GdRu₂ intermetallic in Fd3̄m (constrained to the GdFe₂ lattice) was studied in PBEsol, where its lowest q = 0 optical phonon frequency ν_opt (minus sign if imaginary) equals 100.8 cm^-1.
Heusler MnCo₂Sb (P = 6 GPa) was studied in LDA, where its lowest q = 0 optical phonon frequency ν_opt (minus sign if imaginary) equals 199.5 cm^-1.
NaCa₃Zn₂ intermetallic in P4mm (constrained to the SrCa₃Zn₂ lattice) was studied in PET-OMat-S (machine-learned potential), where its lowest q = 0 optical phonon frequency ν_opt (minus sign if imaginary) equals 42.94 cm^-1.
potassium thallium tantalum selenide (K₂TlTaSe₄) in I4̄2m was studied in PBEsol, where its lowest q = 0 optical phonon frequency ν_opt (minus sign if imaginary) equals 39.09 cm^-1, its average ε∞ equals 5.647, its isotropically averaged refractive index n(λ → ∞) equals 2.376 and its birefringence Δn (ne − no) equals 0.424.
Within PBEsol, CuAsS in P-3m1 (on the lattice of CuAsSe) is found to have a lowest q = 0 optical phonon frequency ν_opt (minus sign if imaginary) of 56.28 cm^-1.
ordered Hg₀.₂₅Cd₀.₇₅Se in P4̄3m was studied in PBEsol, where its lowest q = 0 optical phonon frequency ν_opt (minus sign if imaginary) equals 27.73 cm^-1.
yttrium scandium copper telluride (YScCu₂Te₄) in P2/m was studied in r2SCAN, where its lowest q = 0 optical phonon frequency ν_opt (minus sign if imaginary) equals 46.12 cm^-1.
La₈AgAuAl₂ intermetallic in I4/mmm (+3% [100]/[001] shear strain) was studied in r2SCAN, where its lowest q = 0 optical phonon frequency ν_opt (minus sign if imaginary) equals 35.76 cm^-1.
Within r2SCAN, ZrPtCuAl in F-43m is found to have a lowest q = 0 optical phonon frequency ν_opt (minus sign if imaginary) of 87.03 cm^-1.
platinum palladium selenide (PtPdSe₄) in C2/m (biaxially strained by +1.5% in the (100) plane) was studied in r²SCAN+D3(BJ), where its lowest q = 0 optical phonon frequency ν_opt (minus sign if imaginary) equals 89.35 cm^-1.
LiNbIrGa in F-43m was studied in PBEsol, where its lowest q = 0 optical phonon frequency ν_opt (minus sign if imaginary) equals 184.8 cm^-1 and its birefringence Δn (ne − no) equals 0.000.
Y₂H₂SeS₃ in Pm (ε_[010] = +0.75%, uniaxial) was studied in HSE06+D3(BJ), where its lowest q = 0 optical phonon frequency ν_opt (minus sign if imaginary) equals 55.70 cm^-1.
Within MACE-MPA-0 (machine-learned potential), CoNi₂Ga intermetallic in P4/mmm is found to have a lowest q = 0 optical phonon frequency ν_opt (minus sign if imaginary) of 147.7 cm^-1.
Within PET-OMat-S+D3(BJ) (machine-learned potential), delafossite GaCuO₂ in R3̄m ((101̄0) in-plane biaxial strain of +1%, no out-of-plane cell relaxation) is found to have a lowest q = 0 optical phonon frequency ν_opt (minus sign if imaginary) of 123.5 cm^-1.
HfFeGa₅ intermetallic in P4/mmm was studied in HSE06, where its lowest q = 0 optical phonon frequency ν_opt (minus sign if imaginary) equals 100.3 cm^-1.
Within PBEsol, Rb₄HCl₃ in Cmmm (P = 2 GPa) is found to have a lowest q = 0 optical phonon frequency ν_opt (minus sign if imaginary) of 35.29 cm^-1, an average ε∞ of 2.609 and an isotropically averaged refractive index n(λ → ∞) of 1.615.